{"formula": "Cu3VTe2Se2", "sg": "Cmm2", "xc": "r2SCAN+rVV10", "enthalpy of formation [eV/atom]": -0.41}
{"formula": "monoclinic Mg3SeS2", "sg": "Cc", "xc": "r2SCANh", "enthalpy of formation [eV/atom]": -1.61}
{"formula": "Na2Th8(CN2)5N8", "sg": "I4/mmm", "xc": "r2SCAN meta-GGA", "enthalpy of formation [eV/atom]": -1.19}
{"formula": "monoclinic BaIr2P2", "sg": "C2/c", "xc": "r2SCAN meta-GGA", "enthalpy of formation [eV/atom]": -1.01}
{"formula": "rhombohedral Cs2Ba4Ag20Au3", "sg": "R3m", "xc": "r2SCAN+rVV10", "enthalpy of formation [eV/atom]": -0.14}
{"formula": "orthorhombic indium(II) sulfide", "sg": "Pnnm", "xc": "r2SCAN+rVV10", "enthalpy of formation [eV/atom]": -0.71, "experiment": "formation enthalpy -133.9 kJ/mol (298 K)"}
{"formula": "monoclinic Dy12Ti2Si10O41", "sg": "C2/m", "xc": "r2SCAN meta-GGA", "enthalpy of formation [eV/atom]": -3.49}
{"formula": "triclinic MnFeVSb2(PO4)6", "sg": "P1", "xc": "r2SCAN+U", "enthalpy of formation [eV/atom]": -2.23}
{"formula": "monoclinic Ag2Pd7F18", "sg": "P2_1/c", "xc": "r2SCAN+rVV10", "enthalpy of formation [eV/atom]": -1.41}
{"formula": "Sr5Cu12SnSi6Se24", "sg": "C2", "xc": "r2SCANh", "enthalpy of formation [eV/atom]": -0.81}
{"formula": "trigonal LiCuMgSe2", "sg": "P3m1", "xc": "r2SCAN meta-GGA", "enthalpy of formation [eV/atom]": -1.01}
{"formula": "orthorhombic BeAl2SiN4", "sg": "Pna2_1", "xc": "r2SCAN meta-GGA", "enthalpy of formation [eV/atom]": -1.49}
{"formula": "orthorhombic CaLuHfO3N", "sg": "Pnma", "xc": "PBE0", "enthalpy of formation [eV/atom]": -2.96}
{"formula": "orthorhombic CoIrSi", "sg": "Pnma", "xc": "r2SCAN meta-GGA", "enthalpy of formation [eV/atom]": -0.46}
{"formula": "tetragonal TlBaCaY(C2O4)4·8H2O", "sg": "I-4", "xc": "r2SCAN+rVV10", "enthalpy of formation [eV/atom]": -1.50}
{"formula": "Hf3TaIn2B6", "sg": "P3m1", "xc": "r2SCAN meta-GGA", "enthalpy of formation [eV/atom]": -0.76}
{"formula": "A-type yttrium sesquioxide", "xc": "r2SCAN meta-GGA", "enthalpy of formation [eV/atom]": -3.82, "experiment": "Y2O3 (Ia-3): formation enthalpy -1900 kJ/mol (298 K)"}
{"formula": "Mn2Fe(CN)6", "sg": "P-31m", "xc": "r2SCAN meta-GGA", "enthalpy of formation [eV/atom]": 0.01}
{"formula": "monoclinic PdPt5", "sg": "C2/m", "xc": "r2SCAN meta-GGA", "enthalpy of formation [eV/atom]": -0.02}
{"formula": "monoclinic CaYFeNbO6", "sg": "P2_1", "xc": "r2SCAN meta-GGA", "enthalpy of formation [eV/atom]": -2.99}
{"formula": "orthorhombic Cs2RbTeF", "sg": "Imma", "xc": "r2SCAN meta-GGA", "enthalpy of formation [eV/atom]": -1.92}
{"formula": "Ca(BF4)2", "sg": "I-4m2", "xc": "r2SCAN meta-GGA", "enthalpy of formation [eV/atom]": -3.44}
{"formula": "monoclinic Pd8CuAg5Hg2", "sg": "C2/m", "xc": "r2SCAN meta-GGA", "enthalpy of formation [eV/atom]": -0.10}
{"formula": "monoclinic AcFe3", "sg": "P2_1/m", "xc": "r2SCAN meta-GGA", "enthalpy of formation [eV/atom]": 0.27}